First-principles data

- one Mo atom on free-standing monolayer 1H-MoS2 with one S vacancy in the upper face, at 6% biaxial tension, where it lands from above, in a periodic sheet of 80 atoms: HSE06+rVV10 on r2SCAN+rVV10 geometries ε_HOMO relative to E_vac on the atom's side -5.91 eV, LUMO energy relative to the vacuum level on the atom's side -5.29 eV
- the gas-phase dissociation SiMe(NH2)3 → Si(NH2)3 + CH3: ωB97M-V//ωB97X-D3(BJ) (remark: not checked against measurements) energy required to break the bond at T = 0 K 4.09 eV
- the reaction Mo(CH2CHCH2)Cp(CO)2* → Mo(CH2CHCH2)Cp(CO)* + CO* on Mo(110) precovered with 4.6 O per nm², 1.75 nm² cell: RPBE//rev-vdW-DF2 reaction barrier measured from the adsorbed reactant 0.19 eV, TS energy vs. gas-phase reactant -1.39 eV, TS energy shift, covered minus clean surface, gas-referenced 0.54 eV
- bixbyite indium sesquioxide (Ia-3), substitutional aluminum on the indium site, charge +1, spin 1/2, on the In site with 6 O at a mean 2.19 Å, about C2 symmetry, nucleus: In with 6 O at 2.17 to 2.25 Å, 4.84 Å from the atom with the most spin, mean of 2 alike: DD-PBE0 on HSE06 geometries CQ(¹¹⁵In) 160 MHz, site spin magnetisation (Voronoi-cell integration) 0.000 electrons
- one Na atom on free-standing monolayer 1H-MoTe2 with one Te vacancy in the upper face: RPBE on r2SCAN+rVV10 geometries (remark: not checked against measurements) penetration barrier from above, relative to the landing site 4.01 eV, through-sheet diffusion barrier from below, starting at the landing site 4.01 eV
- GeF4 adsorbed on hydroxylated α-Al2O3(0001), with 15.3 bridging OH per nm², coverage 0.73 per nm², intact: RPBE-D3//r2SCAN+rVV10 (remark: not checked against measurements) binding energy to the surface (negative if bound) -1.09 eV
- freestanding (001)-oriented HfO2 thin film 2 cation layers thick, cut from the ferroelectric orthorhombic Pca2_1 phase, polar axis c, with 2 H2O taken up on each face and 1 × (H⁺ taken off on the positive face and H⁺ added on the negative face) per 26 Å² cell: HSE06 on r2SCAN+rVV10 geometries (remark: not checked against measurements; sensitive to the arrangement of H) vacuum level offset ΔE_vac (positive polar face minus negative polar face) -0.12 eV
- NH2/NH-terminated β-Si3N4(0001) (6.0 NH2/nm², 6.0 NH/nm²), etch step (*N)2ZrF2 + H2O(g) → (*N)ZrF2(OH) + *NH (H2O breaking the Zr-N back bond; once the site has reacted with 1 HF; Zr in place of the reacting Si atom; the site also has a dative bond to *NH; the site also has a dative bond to *NH2), 1.50 nm² cell: rev-vdW-DF2//r2SCAN+rVV10 (remark: not checked against measurements; other bonds change too) relative energy of the product at the best site found (separated reactants as zero) -0.88 eV
- the reaction acac* → CH3C(O)CHC(CH2)O* + H* on Al/Ir-terminated IrAl(110), acac: acetylacetonate: optB88-vdW//rev-vdW-DF2 (remark: not checked against measurements) surface reaction energy ΔE, each adsorbate in its own cell -0.38 eV
- gaseous Rh(SiClF2)(PF3)2: ωB97X-D3(BJ) electric dipole moment 1.23 D
- a-InGaZnO4, Ga atom (bonded to 4 O; 3.32 Å from the defect) at an O vacancy holding two H (charge +2; as one H on metal and a hydroxyl; the missing O was bonded to 3 In and 1 Zn; nearest metals In at 1.8 Å, Zn at 2.0 Å, In at 2.4 Å, In at 2.6 Å and Ga at 3.5 Å): HSE06 on r2SCAN geometries (remark: such values missed their lab check; a learned potential made the glass; includes a lasting rearrangement of the glass; the sign means little, as η is near 1) ⁷¹Ga QCC (C_Q) -15.5 MHz
- the gas-phase dissociative electron attachment e⁻ + InMeBr2 → InMeBr + Br⁻: r2SCAN-D4//ωB97X-D3(BJ) (remark: not checked against measurements) Eth (thermochemical, 0 K) 0.07 eV
- gaseous SiH(NH2), name: amidohydridosilicon: binary-encounter-Bethe (BEB) theory on Hartree-Fock orbitals with an ωB97M-V threshold (remark: not checked against measurements) kiz (Maxwellian, Te = 2 eV) 4.3e-16 m³/s, kiz (Maxwellian, Te = 3 eV) 2.6e-15 m³/s, kiz (Maxwellian, Te = 5 eV) 1.4e-14 m³/s, kiz (Maxwellian, Te = 10 eV) 5.7e-14 m³/s
- TiN (Fm-3m), Na migration by the interstitial mechanism: PBEsol on r2SCAN geometries (remark: not checked against measurements) Em (3D) 0.75 eV, transition-state solution energy of Na, highest saddle, vs. elemental bulk Na 10.85 eV
- solid LaF3 (P-3c1), etch reaction LaF3(s) + HNMe2(g) → LaF2(NMe2)(g) + HF(g): RPBE//r2SCAN+rVV10 (remark: only r2SCAN+rVV10 has a lab check's verdict) overall reaction energy, normalized per atom removed 3.91 eV
- Si2N2O (amorphous), reaction Si-O + H2O → Si-OH + H-O of one molecule with one Si-O bond, mean over 3 typical bonds: r2SCAN+rVV10 (remark: this method missed its lab check on reaction energies; a learned potential made the glass; at some sites the attacked bond doesn't fully break) ΔE_rxn (vs. free molecule + empty glass, negative = favourable) 1.33 eV